Relaxed structures from a DFT study of SiH3(NMe2) adsorbed on fluorinated MgO(111), with 13.1 bridging F per nm²

They can include metastable forms and reference structures, such as a clean host or a free molecule. Learned potentials proposed many of the starting structures, and made any amorphous part.

A slab (C2F24H9Mg36NO24Si), relaxed in r2SCAN+rVV10 with the first 24 atoms held:
97
Lattice="10.2758 0 0 -5.1379 8.8991 0 0 0 28" pbc="T T F"
F 3.424 0.003 5
F 8.561 0.003 5
F 0.855 1.486 5
F 5.992 1.486 5
F -1.715 2.969 5
F 3.424 2.969 5
F 0.855 4.452 5
F 5.992 4.452 5
F -1.714 5.936 5
F 3.424 5.936 5
F -4.283 7.419 5
F 0.855 7.419 5
Mg -0.002 0.003 5.961
Mg 5.136 0.003 5.961
Mg 2.567 1.486 5.961
Mg 7.705 1.486 5.961
Mg -0.002 2.969 5.961
Mg 5.136 2.969 5.961
Mg -2.571 4.452 5.961
Mg 2.567 4.452 5.961
Mg -0.002 5.936 5.961
Mg 5.136 5.936 5.961
Mg -2.571 7.419 5.961
Mg 2.567 7.419 5.961
O 1.711 0.003 7.176
O 6.849 0.003 7.177
O -0.858 1.486 7.177
O 4.28 1.486 7.178
O 1.712 2.969 7.176
O 6.849 2.969 7.178
O -0.858 4.452 7.177
O 4.28 4.452 7.178
O -3.427 5.935 7.177
O 1.711 5.936 7.176
O -0.858 7.418 7.176
O 4.28 7.419 7.176
Mg 3.424 0.003 8.387
Mg 8.561 0.003 8.387
Mg 0.855 1.486 8.386
Mg 5.993 1.488 8.393
Mg 3.425 2.969 8.39
Mg 8.558 2.969 8.391
Mg 5.993 4.45 8.393
Mg 0.855 4.452 8.386
Mg -1.715 5.935 8.387
Mg 3.424 5.935 8.387
Mg -4.284 7.419 8.386
Mg 0.854 7.419 8.386
O -0.001 0.002 9.599
O 5.135 0 9.597
O 2.566 1.485 9.6
O 7.706 1.486 9.603
O 0.001 2.969 9.596
O 5.137 2.969 9.606
O -2.57 4.452 9.603
O 2.566 4.453 9.6
O -0.001 5.936 9.599
O 5.135 5.938 9.597
O -2.571 7.419 9.599
O 2.567 7.418 9.599
Mg 1.711 0.003 10.814
Mg -0.856 1.483 10.807
Mg 4.278 1.484 10.817
Mg 1.708 2.969 10.813
Mg -0.856 4.455 10.807
Mg 4.278 4.454 10.816
Mg -3.425 5.939 10.81
Mg 1.711 5.935 10.814
Mg -0.857 7.42 10.814
Mg 4.281 7.417 10.814
Mg 1.713 8.898 10.81
Mg 6.848 2.969 10.851
F 3.421 0 11.777
F 8.563 0.002 11.777
F 0.852 1.486 11.777
F 5.988 1.467 11.77
F -1.694 2.969 11.77
F 3.419 2.969 11.772
F 0.852 4.453 11.777
F 5.988 4.472 11.769
F -1.712 5.937 11.776
F 3.421 5.938 11.777
F -4.282 7.42 11.778
F 0.856 7.418 11.778
H 8.53 1.769 14.068
H -1.751 4.185 14.069
H 4.566 1.744 14.254
H 4.563 4.195 14.255
H 7.04 0.883 14.412
N 6.852 2.973 14.428
H 7.029 5.064 14.409
C 7.623 1.766 14.68
C 7.616 4.184 14.679
Si 5.175 2.97 14.825
H 7.933 1.67 15.732
H -2.353 4.285 15.732
H 4.893 2.968 16.294

A slab (C2F24H9Mg36NO24Si), relaxed in r2SCAN+rVV10 with the first 24 atoms held:
97
Lattice="10.2758 0 0 -5.1379 8.8991 0 0 0 28" pbc="T T F"
F 3.424 0.003 5
F 8.561 0.003 5
F 0.855 1.486 5
F 5.992 1.486 5
F -1.715 2.969 5
F 3.424 2.969 5
F 0.855 4.452 5
F 5.992 4.452 5
F -1.714 5.936 5
F 3.424 5.936 5
F -4.283 7.419 5
F 0.855 7.419 5
Mg -0.002 0.003 5.961
Mg 5.136 0.003 5.961
Mg 2.567 1.486 5.961
Mg 7.705 1.486 5.961
Mg -0.002 2.969 5.961
Mg 5.136 2.969 5.961
Mg -2.571 4.452 5.961
Mg 2.567 4.452 5.961
Mg -0.002 5.936 5.961
Mg 5.136 5.936 5.961
Mg -2.571 7.419 5.961
Mg 2.567 7.419 5.961
O 1.711 0.003 7.177
O 6.849 0.003 7.177
O -0.858 1.486 7.177
O 4.28 1.486 7.177
O 1.711 2.969 7.177
O 6.849 2.969 7.176
O -0.858 4.453 7.176
O 4.279 4.452 7.176
O -3.427 5.936 7.176
O 1.711 5.936 7.177
O -0.858 7.419 7.177
O 4.28 7.419 7.177
Mg 3.422 0.003 8.39
Mg 8.562 0.003 8.388
Mg 0.855 1.485 8.392
Mg 5.992 1.486 8.388
Mg -1.714 2.969 8.388
Mg 3.424 2.968 8.388
Mg 0.854 4.452 8.387
Mg 5.992 4.452 8.385
Mg -1.714 5.936 8.387
Mg 3.424 5.935 8.387
Mg -4.283 7.42 8.389
Mg 0.854 7.419 8.388
O 5.137 0.002 9.601
O 10.273 0.002 9.601
O 2.569 1.485 9.601
O 7.705 1.486 9.6
O -0.003 2.972 9.598
O 5.137 2.969 9.599
O -2.571 4.452 9.598
O 2.567 4.454 9.6
O -0.001 5.936 9.601
O 5.135 5.933 9.595
O -2.569 7.419 9.6
O 2.567 7.419 9.601
Mg 1.709 0.001 10.834
Mg 6.848 0.003 10.815
Mg 4.279 1.487 10.815
Mg 9.415 1.487 10.816
Mg 1.714 2.973 10.814
Mg 6.848 2.969 10.815
Mg -0.857 4.451 10.816
Mg 4.281 4.454 10.813
Mg -3.424 5.93 10.804
Mg 1.711 5.936 10.816
Mg -0.858 7.418 10.814
Mg 4.279 7.419 10.813
F 3.429 0.003 11.781
F 8.56 0.002 11.779
F 0.852 1.497 11.76
F 5.992 1.485 11.778
F 3.428 2.972 11.774
F 8.558 2.971 11.775
F 0.855 4.454 11.778
F 5.994 4.454 11.777
F -1.715 5.935 11.777
F 3.425 5.936 11.779
F 0.854 7.419 11.779
F 5.992 7.399 11.762
H 4.947 7.047 14.098
H -2.897 7.113 14.089
H -0.304 2.079 14.329
H 2.146 2.143 14.293
H 4.034 8.507 14.497
H -2.062 8.601 14.549
N -4.156 8.73 14.533
C 4.926 7.931 14.746
C -2.934 7.98 14.759
Si 0.946 1.512 14.896
H -2.851 7.606 15.791
H 4.832 7.576 15.784
H 0.96 1.834 16.356
